Simulation summary

Formula  System  Theory  Remark  Φ_n (P pointing away from the interface) [eV]  φ_Bn at the interface where P points from the film into the electrode [eV]  p-type SBH (polarization away from the interface) [eV]  Hole Schottky barrier height with polarization pointing toward the interface [eV]
short-circuited Cu(001)/Hf0.5Zr0.5O2(001)/Cu(001) capacitor with the film in the ferroelectric Pca2_1 phase  8 cation layers thick, ordered alloy, fcc Cu strained to match the film, abrupt interfaces, single domain, polarization relative to cubic fluorite  PBEsol on r2SCAN+rVV10 geometries  the same calculation in HSE06 missed its lab check  1.64  1.68  2.39  2.35
MFM capacitor at V = 0 (film: Pca21 Hf0.5Zr0.5O2 (001), both electrodes: W (110))  8 cation planes thick, ordered alloy, bcc W strained to fit the film, single domain, polarization counted from cubic fluorite, with Si in place of all the outermost cations at its top interface, polarized away from the top interface  TASK on r2SCAN+rVV10 geometries  the same calculation in HSE06 missed its lab check; an interface reacted  2.04  2.39  3.37  3.02
HfN/AlN/HfN stack in short circuit ((0001)-oriented wurtzite film, N-terminated (111) electrodes)  single-domain slab with 8 cation planes, HfN in the NaCl structure strained to fit it, atomically abrupt interfaces  r2SCAN+rVV10  the same calculation in HSE06 missed its lab check  1.04  2.69  3.92  2.27
short-circuited metal-insulator-metal stack (metal: Pt(001), insulator: wurtzite Al0.67Sc0.33N(0001))  monodomain ferroelectric 8 cation layers thick, fcc Pt strained to be commensurate with it, less abundant cation ordered into zigzag chains, sharp interfaces  PBEsol with a finer k-mesh on r2SCAN+rVV10 geometries  the same calculation in HSE06 missed its lab check; the electrode is strained by up to 5.8%  1.48  1.69  1.22  1.02
MFM capacitor at V = 0 (film: Pca21 Hf0.5Zr0.5O2 (111), both electrodes: Ru (0001))  d = 6 cation planes, ordered cation sublattice, hcp Ru strained to be commensurate with the film, one domain, abrupt junctions, P referred to cubic fluorite, added O to outermost cation ratio of 1/4 at the top junction, P↓ (away from the top)  PBEsol with a finer k-mesh on r2SCAN+rVV10 geometries  the same calculation in HSE06 missed its lab check  1.65  1.75  2.36  2.25
MFM capacitor at V = 0 (film: Pca21 Hf0.5Zr0.5O2 (001), both electrodes: Mo (110))  8 cation layers thick, ordered alloy, bcc Mo strained to match the film, abrupt single-domain model, polarization referenced to cubic fluorite, top interface with all outermost cations replaced by Al and 1/2 O removed per outermost cation, polarization pointing toward that interface  RPBE on r2SCAN+rVV10 geometries  the same calculation in HSE06 missed its lab check  1.37  0.85  2.76  3.28
polar o-phase (Pca21) Hf0.5Zr0.5O2 (001) layer between two grounded Si-terminated MoSi2 (001) contacts  8 cation planes thick, ordered alloy, tetragonal MoSi2 strained to fit the film, abrupt single-domain model, polarization counted from cubic fluorite  PBEsol with a finer k-mesh on r2SCAN+rVV10 geometries  the same calculation in HSE06 missed its lab check  1.29  1.94  2.77  2.13
VN/Al0.67Sc0.33N/VN stack in short circuit ((0001)-oriented wurtzite film, V-terminated (111) electrodes)  idealized single-domain stack with sharp interfaces, film of 8 cation planes with minority cations ordered in zigzag chains, its in-plane lattice imposed on VN (NaCl prototype)  r2SCAN+rVV10  the same calculation in HSE06 missed its lab check; an electrode reconstructed  0.78  1.58  2.55  1.75
NiSi2/AlN/NiSi2 stack in short circuit ((0001)-oriented wurtzite film, Si-terminated (001) electrodes)  8 cation monolayers, fluorite-structured NiSi2 epitaxially strained to the film, atomically sharp interfaces, single domain  PBEsol with a finer k-mesh on r2SCAN+rVV10 geometries  the same calculation in HSE06 missed its lab check; an electrode reconstructed  1.21  1.91  3.03  2.34
metal-ferroelectric-metal stack of (001)-oriented P4mm BaTiO3 and Pt(001) electrodes at zero bias  16 cation planes thick, ending in TiO2 below and BaO above, fcc Pt strained to fit the film, abrupt single-domain model, polarized toward the top interface  LDA on r2SCAN+rVV10 geometries  the same calculation in HSE06 missed its lab check  0.30  0.77  1.49  1.01
CoSi2/AlN/CoSi2 stack in short circuit ((0001)-oriented wurtzite film, Si-terminated (001) electrodes)  8 cation monolayers, fluorite-structured CoSi2 epitaxially strained to the film, atomically sharp interfaces, single domain  HSE06 band edges on the r2SCAN+rVV10 line-up  this method missed its lab check; an electrode reconstructed  1.61  2.79  4.08  2.90
a shorted capacitor of wurtzite AlN (0001) between Pt(111) electrodes  12 cation planes thick, fcc Pt strained to fit the film, abrupt single-domain model  RPBE on r2SCAN+rVV10 geometries  the same calculation in HSE06 missed its lab check; an electrode reconstructed  3.04  2.98  1.30  1.36
short-circuited metal-insulator-metal stack (metal: Al(111), insulator: wurtzite Al0.67Sc0.33N(0001))  8 cation planes thick, ordered alloy with zigzag chains of the rarer cation, fcc Al strained to fit the film, abrupt single-domain model, with 1/3 N added for each outermost cation at its top interface, polarized toward the top interface  r2SCAN+rVV10  the same calculation in HSE06 missed its lab check; an electrode reconstructed  0.86  0.86  2.45  2.45
a shorted capacitor of polar (Pca21) Hf0.5Zr0.5O2 (001) on Ti-ended TiN(111) and under W(110)  8 cation planes thick, ordered alloy, rock-salt TiN and bcc W strained to fit the film, abrupt single-domain model, polarization counted from cubic fluorite, polarized away from the top interface  PBEsol on r2SCAN+rVV10 geometries  the same calculation in HSE06 missed its lab check; the film became distorted at an interface  1.12  0.41  2.88  3.59
MFM capacitor at V = 0 (film: Pca21 ZrO2 (001), both electrodes: W (110))  8-cation-layer film, bcc-W strained to the film lattice, abrupt monodomain model, polarization referenced to the cubic fluorite phase  r2SCAN+rVV10  the same calculation in HSE06 missed its lab check  1.66  1.79  2.76  2.63
CoAl(110)/Pca2_1-Hf0.5Zr0.5O2(001)/CoAl(110) heterostructure under short-circuit boundary conditions  8 cation layers thick, ordered alloy, CsCl-type CoAl strained to match the film, abrupt interfaces, single domain, polarization relative to cubic fluorite  RPBE on r2SCAN+rVV10 geometries  the same calculation in HSE06 missed its lab check; the electrode is strained by up to 6.9%; sensitive to spin  1.23  2.01  2.95  2.16